Calculated properties

Calculations on CrMoO3 in R-3 with HSE06 yield a calculated least direct gap of 2.60 eV and a density of 6.28 g/cm³.

Calculations on Li6BiH2I in P6_3/mmc with DD-RSH-CAM with spin-orbit coupling yield a calculated band gap of 2.15 eV.